Calculated properties

We ran r²SCAN on MgSc2 [I4/mmm] and found that its magnetic moment is 0.38 μ_B/atom.